DFT results

[MACE-MPA-0+D3(BJ) (machine-learned potential)] Cd2HgZn3Se6 (P3m1): elastic stiffness coefficient c44 = 12.46 GPa, VRH Poisson's ratio = 0.365, longitudinal wave speed cL in a polycrystal = 3.551 km s⁻¹, transverse sound velocity vt of the polycrystalline aggregate = 1.638 km s⁻¹, θD^el = 186.0 K
[PET-OMAD-S (machine-learned potential)] AlInN4Y2 (P3m1, no. 156): elastic stiffness coefficient c44 = 25.22 GPa, VRH Poisson's ratio = 0.388, longitudinal wave speed cL in a polycrystal = 5.697 km s⁻¹, transverse sound velocity vt of the polycrystalline aggregate = 2.435 km s⁻¹, θD^el = 329.3 K
[DFT (LDA)] As4In2MgSn (I-42m, no. 121): elastic stiffness coefficient c44 = 33.49 GPa, VRH Poisson's ratio = 0.308, longitudinal wave speed cL in a polycrystal = 4.199 km s⁻¹, transverse sound velocity vt of the polycrystalline aggregate = 2.212 km s⁻¹, θD^el = 243.9 K
[MACE-MPA-0 (machine-learned potential)] Ba2IrNZn (P4/mmm, no. 123): elastic stiffness coefficient c44 = 16.27 GPa, VRH Poisson's ratio = 0.307, longitudinal wave speed cL in a polycrystal = 3.109 km s⁻¹, transverse sound velocity vt of the polycrystalline aggregate = 1.639 km s⁻¹, θD^el = 182.3 K
[PET-MAD-S 1.6 (machine-learned potential)] AlCuPt2 (I4/mmm, no. 139): elastic stiffness coefficient c44 = 90.79 GPa, VRH Poisson's ratio = 0.322, longitudinal wave speed cL in a polycrystal = 4.522 km s⁻¹, transverse sound velocity vt of the polycrystalline aggregate = 2.318 km s⁻¹, θD^el = 322.1 K
[PET-MAD-S 1.6 (machine-learned potential)] SSeTe2Zn4 (P3m1, no. 156): elastic stiffness coefficient c44 = 24.57 GPa, VRH Poisson's ratio = 0.286, longitudinal wave speed cL in a polycrystal = 4.188 km s⁻¹, transverse sound velocity vt of the polycrystalline aggregate = 2.292 km s⁻¹, θD^el = 261.1 K
[DFT (PBEsol)] Cu2GaS4Tl (I-42m, no. 121): elastic stiffness coefficient c44 = 39.66 GPa, VRH Poisson's ratio = 0.334, longitudinal wave speed cL in a polycrystal = 4.545 km s⁻¹, transverse sound velocity vt of the polycrystalline aggregate = 2.270 km s⁻¹, θD^el = 279.6 K
[PET-OMat-S (machine-learned potential)] W2IrCo (P4/mmm): elastic stiffness coefficient c44 = 183.6 GPa, VRH Poisson's ratio = 0.298, longitudinal wave speed cL in a polycrystal = 5.163 km s⁻¹, transverse sound velocity vt of the polycrystalline aggregate = 2.769 km s⁻¹, θD^el = 380.2 K
[MACE-MPA-0 (machine-learned potential)] Mg2PdPt (P4/mmm, no. 123) (remark: doubtful: it relaxed to a cell whose proportions differ from the given one's by over 8%): elastic stiffness coefficient c44 = 65.63 GPa, VRH Poisson's ratio = 0.380, longitudinal wave speed cL in a polycrystal = 3.845 km s⁻¹, transverse sound velocity vt of the polycrystalline aggregate = 1.694 km s⁻¹, θD^el = 226.3 K
[PET-OMat-S (machine-learned potential)] AuCu2Zn (I-4m2, no. 119): elastic stiffness coefficient c44 = 39.70 GPa, VRH Poisson's ratio = 0.394, longitudinal wave speed cL in a polycrystal = 3.756 km s⁻¹, transverse sound velocity vt of the polycrystalline aggregate = 1.569 km s⁻¹, θD^el = 219.3 K
[PET-OMat-S (machine-learned potential)] Cu2MgRh (P4/mmm, no. 123): elastic stiffness coefficient c44 = 82.66 GPa, VRH Poisson's ratio = 0.324, longitudinal wave speed cL in a polycrystal = 4.908 km s⁻¹, transverse sound velocity vt of the polycrystalline aggregate = 2.506 km s⁻¹, θD^el = 350.0 K
[SevenNet-0 (machine-learned potential)] Mg2Sc2Cu (I4/mmm): elastic stiffness coefficient c44 = 21.17 GPa, VRH Poisson's ratio = 0.386, longitudinal wave speed cL in a polycrystal = 5.178 km s⁻¹, transverse sound velocity vt of the polycrystalline aggregate = 2.231 km s⁻¹, θD^el = 271.1 K